Calculated properties

| compound | space group | theory | remark | piezoelectric strain tensor component d14 [pC/N] | piezoelectric strain tensor component d25 [pC/N] | piezoelectric strain tensor component d36 [pC/N] |
|---|---|---|---|---|---|---|
| CdAsP | I212121 | r2SCAN | signs depend on the cell's orientation | 2.3 | -3.1 | 13.7 |